First-principles data

At the HSE06 on r²SCAN geometries level, Zn-substituted Ge (Fd-3m, dopant site fraction 3.12%, dopant density 1.4×10²¹ cm⁻³) (periodic charge-neutral doping, pristine r2SCAN lattice constants, SOC not included, using the L-valley conduction band edge) (remark: not checked against measurements) shows a shift on doping of the lowest level into which the conduction band edge splits of 0.085 eV, a spectral weight of the lowest level into which the conduction band edge splits of 74 %, a shift on doping of the second-lowest level into which the conduction band edge splits of 0.425 eV and a spectral weight of the second-lowest level into which the conduction band edge splits of 19 %.
According to LAK on r²SCAN geometries, the O atom (of those within 4 Å) whose 1s level changes most at an O vacancy (charge 0) in amorphous gallium zinc oxide with an atomic Ga:Zn ratio of 2:1 (remark: such values missed their lab check; a learned potential made the glass; some sites include a lasting rearrangement of the glass) has a size of the quadrupole coupling C_Q of ¹⁷O (mean over the 3 sites where it's bonded to 1 Ga and 3 Zn) of 3.30 MHz.
According to HISS, V_Ga near the Al₂O₃/In₀.₅Ga₀.₅As(110) interface (d = 5.0 Å from interface 1 on the In₀.₅Ga₀.₅As side, upper In₀.₅Ga₀.₅As (110) face contacting Al₂O₃, 4×As coordination) (remark: one site in one model; shallow levels aren't counted; includes a wider rearrangement of the stack; the defect moves or rebonds away from this site) has a stable charge with the Fermi level at the VBM of In0.5Ga0.5As of 1 e and a stable charge with the Fermi level at the CBM of In0.5Ga0.5As of -3 e.
At the HISS level, O added to a Si dangling bond backed by two C and one N, near the interface between nitrided SiO₂ and the (112̄0) face of 4H-SiC (0.7 Å into the 4H-SiC from interface 2) (remark: one site in one model; the site was built around H, so may be tight; a lower structure may be missing; not checked against measurements) shows a binding energy (positive if bound) relative to a free O atom (charge 0 before and after) of 4.69 eV, a binding energy (positive if bound) relative to a free O atom (charge -1 before and after) of 6.83 eV, a binding energy (positive if bound) relative to a free O atom (Fermi level at the VBM of 4H-SiC) of 3.03 eV, a binding energy (positive if bound) relative to a free O atom (Fermi level at mid-gap of 4H-SiC) of 5.44 eV and a binding energy (positive if bound) relative to a free O atom (Fermi level at the CBM of 4H-SiC) of 6.83 eV.
At the r²SCAN+rVV10//rev-vdW-DF2 level, CHOH_ads → COH_ads + H_ads on aluminum-terminated Ni₂Al₃(101̄1) (remark: not checked against measurements) shows a reaction energy (each species adsorbed separately) of -0.01 eV.
At the PBEsol + non-self-consistent spin-orbit coupling on rescaled r²SCAN geometries level, a free-standing 1.73 nm thick (010) film of orthorhombic ZrSi₂ (Cmcm) ([100] transport at 300 K, 11 atomic layers, two Si-terminated surfaces with an as-cut outer Si–Zr interlayer distance of 2.14 Å) (remark: not checked against measurements) shows a ballistic conductance per width of 11.6 G₀/nm, a ballistic conductance per cross-sectional area of 0.522 ×10¹⁵ S/m², a ratio to the bulk's ballistic conductance per area of 1.54 and a ratio to the bulk's conductivity (at the same constant relaxation time) of 1.20.
At the rev-vdW-DF2 level, the reaction Ru(acac)3(g) + BH3(g) → Ru(s) + BH2OC(CH3)(CHC(CH3)(O))(g) + 1/5 CHCCHCO(g) + 2.433 CH3CHCH2(g) + 19/10 CO2(g) (acac: acetylacetonate) (remark: this method missed its lab check, putting depositions too far uphill) shows an electronic reaction energy of -1.13 eV, a reaction free energy with each gas at 1 bar (200 °C) of -4.06 eV, a reaction free energy with each gas at 1 bar (300 °C) of -4.64 eV and a reaction free energy with each gas at 1 bar (400 °C) of -5.21 eV.
According to DD-RSH-CAM, Se_O in B-Nb₂O₅ (C2/c) (8f Wyckoff site, 2 Nb neighbours, mean distance 1.94 Å) (remark: a further charge may be stable) has a highest stable charge of 6 e and a lowest stable charge of 0.00 e.
At the r²SCAN ΔSCF level, a Ga atom (with a share of the trapped electrons; neighbours O at 1.86, 1.93 and 2.14 Å; nearest metal Zn at 2.33 Å; 1.82 Å from the defect) at an O vacancy holding one H (charge -1; as H on metal; the missing O was bonded to 1 In, 1 Ga and 2 Zn; nearest metals Ga at 1.8 Å, Zn at 1.8 Å, In at 2.4 Å, Zn at 2.4 Å and Ga at 2.6 Å) in amorphous InGaZnO_x (In/Ga/Zn molar ratio 3/2/1) (remark: not checked against measurements; a learned potential made the glass; it may ionize in a larger cell; metals trap two of the electrons, and in HSE06 such forms are almost never as stable as charge +1; without the cell's charged background, about 0.2 eV higher per unit of positive charge) shows a core-level Ga 2p binding-energy shift (relative to its element's mean in the defect-free film) of -0.68 eV.
According to r²SCAN+rVV10, initially bare W(110), after adsorbing 4.7 S per nm² (0.85 nm² cell) (remark: from a provisional projection) has a mean S-W ICOHP (added S bonded to 3 W) of -3.42 eV and a mean S-W bond order ICOBI (added S bonded to 3 W) of 0.55.
At the HSE06//r²SCAN+rVV10 level, a rearranged, otherwise clean β-Si₃N₄(0001) slab with HF adsorbed at an areal density of 9.3 nm⁻² (1.50 nm² slab cell) (remark: a rebuilt layer, which a real surface needn't reach) shows a highest occupied level of the slab's upper half (relative to vacuum) of -6.28 eV and a lowest unoccupied level of the slab's upper half (relative to vacuum) of -0.88 eV.
According to HSE06, interstitial H next to interstitial H in theta-Al2O3 (C2/m) (charge -1, spin 1/2, about C1 symmetry, nucleus: O with 3 Al at 1.76 to 1.83 Å, 2.53 Å from the atom with the most spin) (remark: this charge is never the stable one) has an isotropic ¹⁷O hyperfine coupling a of -30.9 MHz, an axial ¹⁷O hyperfine coupling b (A∥ = a + 2b) of -6.39 MHz, a quadrupole coupling eQVzz/h of ¹⁷O of 3.63 MHz, a field-gradient asymmetry η of 0.32, a net spin on the atom (in its Voronoi cell) of 0.038 electrons and a net s spin on the atom (in its PAW sphere) of 0.004 electrons.
At the optB86b-vdW on r²SCAN geometries level, Nb diffusing interstitially in cubic WN (Pm3̄m) (remark: not checked against measurements; a lower path may be missing) shows a migration barrier (along [001]) of 6.80 eV, a upper bound on the migration barrier (in all three dimensions) of 7.46 eV and a solution energy at the highest saddle (against bulk Nb) of 5.83 eV.
At the r2SCAN level, gallium and yttrium co-doped AlN, rocksalt phase, at 4.17% and 4.17% of the cation sites, respectively (fully relaxed Al₄₄Ga₂Y₂N₄₈ supercell, one special quasi-random structure) (remark: not checked against measurements) shows a lattice constant a of 4.097 Å.
According to r²SCAN+rVV10, a freestanding (0001)-oriented film of wurtzite AlN (P63mc, 7 cation layers thick) (2×2 cell, 3 OH⁻ on the positive face and 3 H⁺ on the negative face, 1 Y substituting Al per 33 Å² cell, dopants in the middle layers) (remark: not checked against measurements) has a mean change on doping in the bond vectors of cation layer 1 (counted from the polarization's positive face) of 0.02 Å, a mean change on doping in the bond vectors of cation layer 2 (counted from the polarization's positive face) of 0.05 Å, a mean change on doping in the bond vectors of cation layer 3 (counted from the polarization's positive face) of 0.11 Å, a mean change on doping in the bond vectors of cation layer 4 (counted from the polarization's positive face) of 0.15 Å, a mean change on doping in the bond vectors of cation layer 5 (counted from the polarization's positive face) of 0.06 Å and a mean change on doping in the bond vectors of cation layer 6 (counted from the polarization's positive face) of 0.01 Å.
According to r2SCAN, an O atom (bonded to 2 Ga and 2 Zn; 3.82 Å from the defect) at interstitial H (charge +1; as a hydroxyl; nearest metals Ga at 2.3 Å, Zn at 2.3 Å, Ga at 2.7 Å, Ga at 3.0 Å and Ga at 3.6 Å) in amorphous Ga-Zn oxide (Ga:Zn = 5:1) (remark: not checked against measurements; a learned potential made the glass; without the cell's charged background, about 0.2 eV higher per unit of positive charge; with the core hole its sign may differ) has an initial-state O 1s binding-energy shift (relative to its element's mean in the defect-free film) of 0.31 eV and an initial-state O 1s binding-energy shift (relative to the same atom without the defect) of -0.14 eV.
According to rev-vdW-DF2, one Sr atom on free-standing monolayer 1H-NbS2 with one S vacancy in the upper face (where it lands from below) (remark: the same calculation in r2SCAN+rVV10 missed its lab check) has a height above the sheet's mid-plane of -3.25 Å.
At the ωB97X-D3(BJ) level, the transition state of the gas-phase protolysis Ir(hfac)(CO)2 + N2H4 → Ir(NH2NH)(CO)2 + Hhfac (singlet path, step 1 of 2; Hhfac: hexafluoroacetylacetone (enol), hfac: hexafluoroacetylacetonate) shows a magnitude of the imaginary frequency of 66 cm-1 and a total Hirshfeld charge on the first reactant's atoms of -0.44 e.
According to r²SCAN+rVV10, the band of the Si-H stretch of SiH bonded to two Ge and Si (one mode per cell) at the reacting site after the step SiH3CH3(g) → SiH2CH3* + H* (at the two atoms of one dimer (bare Si and bare Si)) on clean Si₀.₅Ge₀.₅(001)-(2×1) surface (2.5 nm² per periodic cell) (remark: not checked against measurements; the product may have lower forms) has an infrared intensity (per cell, field normal to the surface) of 12 km/mol.
At the HSE06 on r²SCAN+rVV10 geometries level, Mg-doped monoclinic HfO₂ (P21/c) with Mg on 6.25% of cation sites and charge-compensating vacancies on 3.12% of O sites (in-plane lattice fixed to the polar phase's (111) plane at +2% biaxial strain, most stable orientation of this phase, one Hf₃₀Mg₂O₆₂ special quasirandom structure) (remark: not checked against measurements) shows a highest filled level relative to the polar Pca21 film's (aligned at the anions) of -0.11 eV and a lowest empty level relative to the polar Pca21 film's (aligned at the anions) of -0.22 eV.
At the r2SCAN level, an extra Ga atom in amorphous SiO2 with one OH group to six Si (charge +3, mean over cells' lowest sites) (remark: this method missed its lab check; the glass is a bond-switching model) shows a distance from Ga to its nearest atom of 1.86 Å.
At the HISS level, Ge on Zn's site in zinc-blende ZnS (F-43m) (net spin 0 μB at charge +2 and 1 μB at charge +1) (remark: such values missed their lab check) shows a relaxation energy (charge +2, from the geometry of charge +1) of 0.91 eV, a Huang Rhys factor (charge +2, from the geometry of charge +1) of 24, an effective phonon energy (charge +2, along the +2/+1 configuration coordinate) of 37 meV, a relaxation energy (charge +1, from the geometry of charge +2) of 0.92 eV, a Huang Rhys factor (charge +1, from the geometry of charge +2) of 27 and an effective phonon energy (charge +1, along the +2/+1 configuration coordinate) of 33 meV.
At the r²SCAN+rVV10 level, an N atom (bonded to 2 C and Hf, and to La of the surface; one of 3 alike) of intact adsorbed HfCp(NMe2)3 on bare (0001)-oriented slab of hexagonal La₂O₃ (adsorbate coverage of 0.83 per nm²) shows a shortest bond length N-C of 1.45 Å, a longest bond length N-C of 1.46 Å, a bond length N-Hf of 2.17 Å, a bond length N-La (to the surface) of 2.76 Å and a height above the adsorbate-free surface's top heavy atom of 2.2 Å.
At the TASK on r²SCAN geometries level, antimony-doped Ga₂O₃ in the α (R-3c) phase (Sb on 6.25% of Ga sites, 2.6×10²¹ Sb atoms per cm³) (neutral dopants arranged periodically, fixed undoped r2SCAN cell, without spin-orbit interaction) (remark: not checked against measurements; one dopant per cell can't show mixed charge states) shows a number of free carriers per dopant in the host's bands of 0.00.
According to LAK on r²SCAN geometries, an H atom (neighbours Ga at 1.61 Å (which has 3 O); nearest O at 2.77 and 2.77 Å) at an O vacancy holding one H (charge 0; as H on metal; the missing O was bonded to 2 In and 1 Ga; nearest metals Ga at 1.9 Å, In at 2.3 Å, In at 2.4 Å, In at 2.9 Å and Ga at 3.2 Å) in low-density amorphous InGaZnO₄ (5.24 g/cm³) (remark: not checked against measurements; a learned potential made the glass; this form is never the stable one in HSE06) has an isotropic ¹H hyperfine coupling of 42.6 MHz, a principal ¹H hyperfine value (smallest in size) of 38.6 MHz, a principal ¹H hyperfine value (middle in size) of 39.9 MHz and a principal ¹H hyperfine value (largest in size) of 49.4 MHz.
At the ωB97M-V with measured sublimation enthalpies and rev-vdW-DF2's formation energy of the solid level, the reaction 5 Mo(C6H6)2(g) + 3 SiH3N(CH3)2(g) → Mo5Si3(s) + 10 C6H6(g) + 3 CH3NCH2(g) + 6 H2(g) (remark: this method missed its lab check) shows a reaction enthalpy at 298 K of -10.06 eV.
According to r²SCAN+rVV10, the removal of one surface atom as AlF3(g) on initially bare AlN(10-10), after adsorbing 13.0 F per nm² (0.93 nm² cell) (remark: not checked against measurements; a rebuilt layer, which a real surface needn't reach; an upper bound; not fully relaxed) has a removal energy (at the easiest site found, with any ligands taken from the surface) of 4.04 eV.
According to r²SCAN ΔSCF on HSE06 geometries, an N atom (bonded to 1 H at 1.02 Å and 2 Si at 1.69 to 1.72 Å; 2.8 Å from the defect's centre; 2.8 Å into the amorphous Si3N4 from the interface at the Ga face (0001) of GaN) at an N dangling bond (backed by two Si and one Ga) (charge -1; 1.1 Å into the amorphous Si3N4 from the interface at the Ga face (0001) of GaN) in a stack of polar-oriented GaN with Si₃N₄ overlayers (remark: atoms' shifts narrowly missed their lab check; one small model of the interface) has a core-level N 1s binding-energy shift (relative to the same atom without the defect) of -0.80 eV.
According to HSE06, gallium vacancy in the vicinity of the interface between a pseudomorphic Al₀.₅Ga₀.₅N layer and GaN(0001) (3.5 Å into the Al₀.₅Ga₀.₅N from interface 2, the N-face (0001̄) of GaN against Al₀.₅Ga₀.₅N, site bonded to 4 N) (remark: one site in one model; this method missed its lab check) has a transition level above valence band of GaN (0/-1) of 1.23 eV, a transition level below conduction band of GaN (0/-1) of 1.98 eV, a transition level above valence band of Al0.5Ga0.5N (0/-1) of 1.65 eV, a transition level below conduction band of Al0.5Ga0.5N (0/-1) of 2.50 eV, a transition level above valence band of GaN (-1/-2) of 1.66 eV and a transition level below conduction band of GaN (-1/-2) of 1.55 eV.
At the HSE06 on r²SCAN geometries level, an O atom (bonded to 3 In and 1 Zn; 2.44 Å from the defect) at interstitial H (charge +1; as a hydroxyl; nearest metals In at 2.4 Å, Zn at 2.5 Å, Zn at 2.6 Å, In at 2.6 Å and In at 2.6 Å) in amorphous InGaZnO_x (In/Ga/Zn molar ratio 3/1/1) (remark: such values missed their lab check; a learned potential made the glass; the sign means little, as η is near 1) shows a quadrupole coupling C_Q of ¹⁷O of -1.43 MHz.
According to CCSD(T)//ωB97X-D3(BJ), the gas-phase protolysis Ti(N(CH3)2)2Cl2 + N2H4 → Ti(N(CH3)2)(NH2NH)Cl2 + HN(CH3)2 (remark: the same calculation in ωB97M-V missed its lab check on transition metals' reaction enthalpies) has a reaction enthalpy at 298 K of -20.1 kJ/mol.
According to PBEsol ΔSCF on HSE06 geometries, an N atom (bonded to 3 Si at 1.75 to 1.88 Å; 2.9 Å from the defect's centre; 2.0 Å into the amorphous Si4O5N2 from the interface) at an N vacancy (charge 0; spin moment 1 μB; 1.6 Å into the amorphous Si4O5N2 from the interface) in a stack of (001)Si/Si₄O₅N₂ structure (remark: atoms' shifts narrowly missed their lab check; one small model of the interface; the mean of any spin-split line; the carrier is trapped on other atoms nearby) has a core-level N 1s binding-energy shift (relative to the mean line inside the amorphous Si4O5N2 without the defect) of 0.03 eV.